Formula	Space group	Functional	Heat of formation [eV atom⁻¹]
Cr$_3$Mg$_2$S$_8$Sc	R$\bar{3}$m, rhombohedral	r2SCAN	-1.4
GaLaRh	P4/nmm, tetragonal	r2SCAN	-0.8
V2Co9Ga	P4/mmm	r2SCAN	0.0
C7H2NBr2Cl	P21/m	r²SCAN+rVV10	0.1
As$_4$Ir$_3$La$_2$Mg	P$\bar{4}$m2, tetragonal	r2SCAN	-0.9
tetragonal Hf4CoAu	P4/mmm, no. 123	r2SCAN	-0.3
Cs$_3$H$_5$Zn	I4/mcm, tetragonal	r2SCAN	-0.3
Sr3In8Al3	Immm	r2SCAN	-0.3
Au5In3	Cmcm	r2SCAN	-0.2
Sc2RhAu	P4/mmm	r2SCAN	-0.9
CoRb$_2$S$_4$V	Fddd, orthorhombic	r²SCAN+rVV10	-1.2
Fe$_6$YZn$_6$	Immm, orthorhombic	r2SCAN	0.0
CeNbO$_6$Ra$_2$	C2/m, monoclinic	r²SCAN+U	-3.3
AuMg$_5$Pd$_4$	P4/mmm, tetragonal	r2SCAN	-0.7
C$_{23}$H$_{29}$O$_4$P	P1, triclinic	r²SCAN+rVV10	-0.2
Cu3GeBr2F6	C2/m	r²SCAN+U	-1.7
AgBiIn4Se8	R3m	r²SCAN+rVV10	-0.6
C$_2$P$_2$TiV$_3$	P3m1, trigonal	r2SCAN	-0.9
Cs$_2$F$_2$I$_4$Nb	I4/mmm, tetragonal	r²SCAN+rVV10	-1.9
Ca$_4$Ga$_2$Si$_5$	P2/m, monoclinic	r2SCAN	-0.4
Rh3SBr7	P3m1	r²SCAN+rVV10	-0.6
As$_2$CdRb$_2$Yb	P$\bar{4}$m2, tetragonal	r²SCAN+rVV10	-0.9
CsRbSe$_2$	P$\bar{6}$2m, hexagonal	r²SCAN+rVV10	-1.1
Ni$_5$Ti$_4$Zn	P4/mmm, tetragonal	r2SCAN	-0.3